Computed values

| formula | symmetry | system | method | remark | surface energy [J m-2] | lab value |
|---|---|---|---|---|---|---|
| (001)-oriented aluminum tantalate surface | C2/m | film thickness 18.6 Å | TPSS | doubtful: it includes the strain energy of another functional's geometry | 0.8 | - |
| umangite (Cu3Se2) | - | (100) slab, film thickness 12.5 Å | PET-OMAD-S (machine-learned potential) | - | 1.1 | - |
| (100)-oriented Zn2Al5 surface | C2/m | film thickness 9.4 Å | DFT (PBEsol) | doubtful: it includes the strain energy of another functional's geometry | 1.0 | - |
| (010)-oriented Fe3Co surface | Immm | film thickness 4.0 Å | DFT (r2SCAN) | doubtful: it includes the strain energy of another functional's geometry | 2.6 | - |
| (11-20)-oriented diniobium carbide surface | P-3m1 | film thickness 4.7 Å | DFT (LDA) | doubtful: it includes the strain energy of another functional's geometry | 3.4 | - |
| (001)-oriented TaW2 surface | Fmmm | film thickness 20.3 Å | DFT (PBEsol) | - | 3.5 | - |
| (001)-oriented MgAl4 surface | C2/m | film thickness 18.7 Å | PET-OMAD-S (machine-learned potential) | - | 1.2 | - |
| HfZrSi2 | P21/m | (010) surface, 3.8 Å film | PET-OMat-S (machine-learned potential) | - | 1.9 | - |
| (010)-oriented TiTaW2 surface | Cmm2 | film thickness 9.2 Å | EAM (force field) | - | 2.1 | - |
| (110)-oriented copper surface | - | film thickness 13.9 Å | PET-OMAD-S (machine-learned potential) | - | 2.0 | Cu (Fm-3m): mean surface energy 1.6 J/m² (solid just below melting point, approximate) |
| (110)-oriented HfTiGe2Si2 surface | F222 | film thickness 4.3 Å | PET-OMat-S (machine-learned potential) | - | 1.2 | - |
| Ni4InSb | P-6m2 | (11-20) surface, 4.2 Å film | PET-OMat-S (machine-learned potential) | - | 0.9 | - |
| (001)-oriented TiGeSi surface | C2/c | film thickness 6.5 Å | DFT (PBEsol) | - | 1.9 | - |
| (11-20)-oriented LN-type zinc metatitanate surface | - | film thickness 7.7 Å | PET-OMat-S (machine-learned potential) | - | 0.9 | - |
| rutile SnO2 | P42/mnm | (001) surface, 4.9 Å film | DFT (r2SCAN) | doubtful: it includes the strain energy of another functional's geometry | 2.4 | - |
| (11-20)-oriented MgCdSe2 surface | P3m1 | film thickness 4.3 Å | PET-OMat-S+D3(BJ) (machine-learned potential) | - | 0.5 | - |
| (111)-oriented L12 LuGa3 surface | - | film thickness 7.2 Å | DFT (PBEsol) | - | 1.2 | - |
| (100)-oriented yttrium niobate surface | P2_1 | film thickness 15.3 Å | DFT (r2SCAN) | - | 1.1 | - |
| Sn3SeTe2 | P-3m1 | (10-10) surface, 15.1 Å film | DFT (PBEsol) | - | 0.4 | - |
| (100)-oriented rutile titanium dioxide surface | - | film thickness 6.9 Å | MACE-MPA-0+D3(BJ) (machine-learned potential) | - | 1.1 | TiO2 (rutile, P42/mnm): mean surface energy 2.2 J/m² (anhydrous surface) |
| (100)-oriented WGeSi surface | I4mm | film thickness 8.1 Å | DFT (PBEsol) | - | 2.5 | - |
| (111)-oriented L12 Cu3Au surface | Pm-3m | film thickness 4.4 Å | DFT (r2SCAN) | doubtful: it includes the strain energy of another functional's geometry | 1.3 | - |
| SnMgO2 | P4/nmm | (100) surface, 9.3 Å film | DFT (PBE) | - | 0.6 | - |
| MgZnSe2 | P3m1 | (11-20) surface, 8.3 Å film | PET-OMAD-S (machine-learned potential) | - | 0.4 | - |
| (110)-oriented PtNiSi2 surface | P4mm | film thickness 9.2 Å | PET-MAD-S 1.6 (machine-learned potential) | - | 0.8 | - |
| (100)-oriented RhCo surface | C2/m | film thickness 16.6 Å | DFT (PBEsol) | - | 2.4 | - |
| BeZn4Se5 | I-4m2 | (100) surface, 7.9 Å film | DFT (PBE) | - | 0.3 | - |
| (110)-oriented SrCaTe2 surface | P4/mmm | film thickness 9.7 Å | MACE-MPA-0 (machine-learned potential) | - | 0.3 | - |
| (100)-oriented yttrium tantalate surface | I-4m2 | film thickness 4.0 Å | revPBE | - | 0.5 | - |
| (001)-oriented β-silver telluride surface | - | film thickness 3.9 Å | r2SCAN+D3(BJ) | doubtful: it includes the strain energy of another functional's geometry | 0.5 | - |
| (010)-oriented MgCd2ZnTe4 surface | Cm | film thickness 11.5 Å | MACE-MPA-0 (machine-learned potential) | - | 0.2 | - |
| LaYAl6 | P-6m2 | (11-20) surface, 12.9 Å film | SevenNet-l3i5 (machine-learned potential) | - | 0.8 | - |